Computed values

- pristine NiAl (110) facet, surface Al atom (bonded to 6 Ni and 4 Al, and to Br of the adsorbate; level with the adsorbate-free surface's top heavy atom) beside adsorbed atomic Br, 1.08 nm⁻² coverage: r2SCAN+rVV10 shortest bond length Al-Ni 2.42 Å, longest bond length Al-Ni 2.59 Å, shortest bond length Al-Al 2.84 Å, longest bond length Al-Al 2.98 Å, bond length Al-Br (to the adsorbate) 2.53 Å